Calculated properties

crystal, symmetry, system, functional, remark, result, lab value
BeZn3Te4, I-42m, "biaxial ε_∥ = +1%, (001) plane", DSH, -, theoretical E_g^dir 3.011 eV, -
antifluorite Mg2Si, -, -, HSE06 hybrid DFT, -, theoretical E_g^dir 2.558 eV, smallest direct gap 2.17 eV
K2Na4BiAs, Pmm2, -, HSE06 hybrid DFT, -, theoretical E_g^dir 0.289 eV; isotropic shear modulus μ (Hill approximation) 8.64 GPa; isotropic Young's modulus in the Voigt–Reuss–Hill (VRH) scheme 21.49 GPa; ν_H 0.244; longitudinal acoustic velocity (polycrystalline average) 2.997 km/s; isotropic aggregate V_S 1.743 km/s, -
BCT-ZnO, -, -, rev-vdW-DF2, -, theoretical E_g^dir 0.742 eV, ZnO (P63mc): band gap 3.4 eV (0 K)
Cd2ZnSeTe2, I-4m2, keeping the Hg2ZnSeTe2 lattice, DFT (PBEsol), -, theoretical E_g^dir 0.544 eV, -
SnSe2, I-42d, "uniaxial strain ∥ [110]: -4.5%, transverse dimensions constant", HSE06 hybrid DFT, -, theoretical E_g^dir 2.258 eV; total energy per atom referenced to zero strain 4.040 meV per atom; uniaxial stress σ (positive in tension) -0.911 GPa, "unstrained SnSe2 (CdI2 type, P-3m1): smallest direct gap 1.62 eV (single crystal, 300 K, forbidden direct transitions, optical absorption edge)"
t-HfO2, -, 5 GPa, DFT (PBEsol), -, theoretical E_g^dir 4.684 eV, HfO2 (phase not stated) at ambient pressure: smallest direct gap 5.9 eV
ZnInAlS4, I-4, "biaxial ε_∥ = -1.5%, (100) plane", r2SCAN meta-GGA, -, theoretical E_g^dir 2.656 eV, -
Ag2InBSe4, I-4, -, HSE06 hybrid DFT, -, theoretical E_g^dir 1.660 eV; harmonic average of the effective mass of holes over crystal directions 0.664 m_0, -
SrCa5Sb3At3, Cm, 6 GPa, DD-r2SCANH+SOC, -, theoretical E_g^dir 2.077 eV, -
Tl2MgSiS4, I-42m, -, r2SCAN+D3(BJ)-ATM+SOC, -, theoretical E_g^dir 1.016 eV, -
AgAl2S3I, Cm, -, TASK, -, theoretical E_g^dir 3.600 eV, -
CaHfO3, R-3c, -, DD-RSH-CAM, -, theoretical E_g^dir 7.155 eV, -
monoclinic Ga2S3, Cc, 8 GPa, DFT (PBEsol), doubtful: two programs disagree under PBEsol, theoretical E_g^dir 1.987 eV, Ga2S3 (Cc) at ambient pressure: band gap 3.4 eV
RbAsCl3F, P1, -1.5% biaxial strain in the (001) plane, DFT (PBEsol), doubtful, theoretical E_g^dir 3.711 eV, -
Sn2TaNbO7, Cm, uniaxial strain ∥ [001]: +1%, HSE06 hybrid DFT, -, theoretical E_g^dir 2.780 eV, -
CdInAlSe3Te, P1, -, GW (G0W0 from r2SCAN), -, theoretical E_g^dir 2.430 eV, -
Pb2AlTaO6, Pmm2, -, B3LYP, -, theoretical E_g^dir 2.922 eV, -
Na4OBr2, I4/mmm, -, HSE06 hybrid DFT, -, theoretical E_g^dir 3.414 eV, -
TaIrSi, F-43m, -, vdW-DF-C09, -, theoretical E_g^dir 1.354 eV, -
YSc2InN4, P4mm, "under biaxial strain of +2.25% in the (001) plane, other dimensions fixed", PBE0, -, theoretical E_g^dir 2.221 eV, -
Zn7S5Te2, R3m, -, HSE03, -, theoretical E_g^dir 1.006 eV, -
Sc4Se3SCl4, Fmm2, -, rVV10, -, theoretical E_g^dir 1.432 eV, -
TeSe2, C2/m, "biaxial ε_∥ = -3%, (100) plane", LMBJ, -, theoretical E_g^dir 1.241 eV, -